Calculated properties

RPBE on r²SCAN geometries predicts that Sc substituting for Ti at the unstable stacking fault for 1/3[-12-10] slip on (10-10) in Ti (P6_3/mmc, hexagonal) (remark: not checked against measurements) has a segregation energy at the site closest to the fault plane (negative = bound) of -0.177 eV.